| crystal | case | functional | remark | result |
|---|---|---|---|---|
| amorphous InGaZnO4 of low density (4.75 g/cm³) | Zn atom (bonded to 4 O; to 5 O without the defect; 3.34 Å from the defect) at interstitial H (charge +1; as a hydroxyl; nearest metals In at 2.6 Å, In at 2.6 Å, In at 3.0 Å, Ga at 3.0 Å and Zn at 3.3 Å) | r2SCAN meta-GGA | not checked against measurements; a learned potential made the glass; without the cell's charged background, about 0.2 eV higher per unit of positive charge; with the core hole its sign may differ | initial-state chemical shift of the Zn 1s binding energy from its mean in the defect-free film -0.08 eV; initial-state contribution to the Zn 1s binding energy shift, referenced to the same atom with no defect present 0.35 eV |
| bare Ru(0001) surface | reaction HfCp(NMe2)3 → C11H22HfN3* + H* (by C-H scission; HfCp(NMe2)3 = (cyclopentadienyl)tris(dimethylamido)hafnium) at a full inhibitor layer of ethanol (bound by EtOH → C2H5O* + ½ H2; 5.7 per nm²), supercell area of 1.57 nm² | rev-vdW-DF2//r2SCAN+rVV10 | not checked against measurements; an unconfirmed saddle; the inhibitors move aside, over an unknown barrier | ΔE_TS (vs. separated reactants) 1.29 eV; activation barrier relative to the adsorbed state 1.84 eV; ΔE_TS, inhibited minus uninhibited surface, each at its best site 3.62 eV |
| clean (100)-oriented MgO surface | surface Mg atom (bonded to 5 O, and to O of the adsorbate; 0.1 Å above the adsorbate-free surface's top heavy atom; one of 2 alike) beside reacted HCOOH (split into CHO2 (on Mg) and H (on O)), θ = 0.71 nm⁻² | r2SCAN ΔSCF on r2SCAN+rVV10 geometries | other products may be lower | binding energy offset of the magnesium 2p3/2 photoemission peak from the substrate's own peak 0.70 eV; initial-state part of BE(Mg 2p3/2) − BE(substrate Mg 2p3/2) 0.41 eV; final-state relaxation term in BE(Mg 2p3/2) − BE(substrate Mg 2p3/2) 0.29 eV |
| gaseous W(CO)(N2)⁻ | doublet, anion of: carbonyl(dinitrogen)tungsten | PBE0-D3(BJ)//ωB97X-D3(BJ) | - | electronic energy of the quartet relative to the doublet 0.27 eV |